Simulation summary

We ran DFT-PBEsol on the (010) surface of Ni3Te2Se4 in C2/m (3.7 Å film) and found that its mean density of states in a window of roughly ±0.2 eV centred on E$_{F}$ is 0.778 states/eV per atom.